compound	space group	system	functional	remark	result	measured
SnFCl	P4/nmm, No. 129	-	AM05	-	elastic constant C33 61.71 GPa; elastic constant C44 17.98 GPa; Poisson's ratio (Hill average) 0.332; longitudinal speed of sound in a polycrystal 4.062 km/s; transverse speed of sound in a polycrystal 2.035 km/s; elastic Debye temperature 252.7 K	-
Sn2GeC	Cm, No. 8	-	DFT-PBEsol	-	density 7.155 g/cm³; lattice constant a 5.596 Å; mean distance from the C site to its 5 nearest neighbours 2.383 Å	-
Mo2O3S3	C2/m, No. 12	at 7.5 GPa	DFT-PBE	-	density of states within about 0.2 eV of the Fermi level 0.315 states/eV per atom	-
GeYSbS4	I-4m2, No. 119	-	SCAN	-	computed smallest direct gap 0.287 eV	-
Na4V5O12	P-3, No. 147	-	PBE+U	-	magnetic moment 0.24 μB per atom	-
Zr3C2N	P63/mcm, No. 193	-	PET-OMat-S (machine-learned potential)	-	bulk modulus 225 GPa	-
Si6CGe5	P3m1, No. 156	at 6 GPa	PW91	-	density of states within about 0.4 eV of the Fermi level 0.086 states/eV per atom	-
LuYAl2O6	P-3m1, No. 164	-	TPSS	-	electron effective mass 0.38 electron masses	-
L12 Cu3Pd	-	-	DFT-PBEsol	-	Poisson's ratio (Hill average) 0.351; longitudinal speed of sound in a polycrystal 5.014 km/s; transverse speed of sound in a polycrystal 2.404 km/s; elastic Debye temperature 349.3 K	Cu3Pd (Fm-3m): Debye temperature = 323 K (calorimetric, disordered)
CaAl2ZrO6	R32, No. 155	-	DFT-PBE	doubtful	electron effective mass 1.32 electron masses	-
IrPt	R-3m	-	DFT (r2SCAN)	-	volume 14.8 Å³ per atom	-
NbVZn4	P63/mmc, No. 194	-	DFT-PBE	-	largest spin moment on one atom 1.090 μB	-